Simulation summary

1. IrF6 on Si-precovered Ir(211) (3.7 Si/nm²), 1.09 nm² surface supercell: rev-vdW-DF2 (remark: it may split as it lands) q_Bader(ads) -2.09 e, ΔWF on adsorption 1.47 eV, wavenumber of the stiffest harmonic adsorbate mode 629 cm-1